With r2SCAN+rVV10, we obtain for a (111) superlattice of perovskite CaTiO3 and CaZrO3 (3 and 1 cation planes in turn, stress-free, space group P21/c) (remark: not checked against measurements) an oxygen character of the valence-band-edge states of 0.94, a proportion of the conduction band edge derived from titanium states of 0.88, a proportion of the conduction band edge derived from oxygen states of 0.06 and a proportion of the conduction band edge derived from zirconium states of 0.05. With r2SCAN+rVV10, we obtain for Er-substituted BaZrO3 perovskite (2 Er replacing Zr, 1 O vacancy, 8-f.u. cell) (stress-free Pmm2 phase, lowest-energy configuration sampled) (remark: not checked against measurements; 4f levels left out) an oxygen character of the valence-band-edge states of 0.89, an erbium character of the valence-band-edge states of 0.09, a proportion of the conduction band edge derived from erbium states of 0.62, a proportion of the conduction band edge derived from oxygen states of 0.20 and a proportion of the conduction band edge derived from barium states of 0.15. With r2SCAN+rVV10, we obtain for a rutile TiO2 supercell (16 formula units) with 1 Ga substituting for Ti and 1 Cl for O (lowest in energy of the arrangements tried, relaxed to σij = 0, Cm space group) (remark: not checked against measurements; the rutile cell can't hold a distortion that may lower it) an oxygen character of the valence-band-edge states of 0.94, a proportion of the conduction band edge derived from titanium states of 0.94 and a proportion of the conduction band edge derived from oxygen states of 0.05. With r2SCAN+rVV10, we obtain for rutile-structured TiO2 with Ti-site co-substitution of 1 Be and 2 Sb per 16-f.u. supercell (most favorable arrangement found, P1 symmetry, no external stress) (remark: not checked against measurements; the rutile cell is partly reconstructed; the rutile cell can't hold a distortion that may lower it) an oxygen character of the valence-band-edge states of 0.98, a proportion of the conduction band edge derived from titanium states of 0.92 and a proportion of the conduction band edge derived from oxygen states of 0.06.